Simulation summary

Compound & Case & Functional & Remark & Energy relative to the polar orthorhombic Pca2_1 film [meV per formula unit] \\
\hline
monoclinic Hf0.5Zr0.5O2, space group P21/c, doped with gadolinium (6.25% of cation sites) and containing 1.56% compensating oxygen vacancies & epitaxially strained to the (001) plane of the polar phase at -2% biaxial strain, in its own lowest-energy orientation, single Hf15Zr15Gd2O63 SQS & HSE06 on r²SCAN+rVV10 geometries & not checked against measurements & -33.4 \\
ZrO2 + 6.25 at.% Gd (cation basis), orthorhombic Pbca, antipolar, with 1.56% of O sites empty to balance the dopant charge & epitaxially strained to the (111) plane of the polar phase at -1% biaxial strain, in its own lowest-energy orientation, single Zr30Gd2O63 SQS & DFT (PBEsol) & not checked against measurements & -4.9 \\
t-phase (P42/nmc) Hf0.5Zr0.5O2 with an uncompensated O-vacancy concentration of 1.56% of O sites & epitaxially strained to the (001) plane of the polar phase at -2% biaxial strain, in its own lowest-energy orientation, single Hf16Zr16O63 SQS & r2SCAN meta-GGA & the same calculation in r2SCAN+rVV10 missed its lab check & 45.4 \\
antipolar orthorhombic (Pbca) ZrO2 with Ca on 3.12% of the cation sites and compensating vacancies on 1.56% of the O sites & clamped to the polar phase's (001) plane at -1% biaxial strain, in its own lowest orientation, one quasi-random Zr31CaO63 cell & r²SCAN+rVV10 & not checked against measurements & -17.0 \\
monoclinic (P21/c) ZrO2 with Ce on 6.25% of the cation sites & clamped to the polar phase's (111) plane at +2% biaxial strain, in its own lowest orientation, one quasi-random Zr30Ce2O64 cell & r2SCAN meta-GGA & not checked against measurements & -7.7 \\
Ti-substituted Pbca ZrO2 (antipolar orthorhombic), Ti/(all cations) = 6.25% & epitaxially strained to the (001) plane of the polar phase at +2% biaxial strain, in its own lowest-energy orientation, single Zr30Ti2O64 SQS & HSE06 on r²SCAN+rVV10 geometries & not checked against measurements & 10.2 \\
polar orthorhombic (Pca21) Hf0.5Zr0.5O2 with Ce on 6.25% of the cation sites & clamped to the polar phase's (111) plane at 0% biaxial strain, in its own lowest orientation, one quasi-random Hf15Zr15Ce2O64 cell & DFT (PBEsol) & not checked against measurements & 0.0 \\
polar orthorhombic (Pca21) Hf0.5Zr0.5O2 & clamped to the polar phase's (111) plane at 0% biaxial strain, in its own lowest orientation, one quasi-random Hf16Zr16O64 cell & HSE06 on r²SCAN+rVV10 geometries & not checked against measurements & 0.0 \\